Crystal  System  Method  Remark  Length of the shortest nitrogen–tantalum bond [Å]  Longest N–Ta bond [Å]  Bond length between surface N and adsorbate Co [Å]
bare cubic TaN(100), distorted  surface N atom (bonded to 5 Ta, and to Co of the adsorbate; 0.5 Å below the adsorbate-free surface's top heavy atom) beside intact adsorbed CoCp2, coverage 0.65 per nm²  r2SCAN+rVV10  the thin slab distorts; the surface is metastable, as it has a lower form; partly dissociated, with a bond stretched by over 18%  2.18  2.31  1.98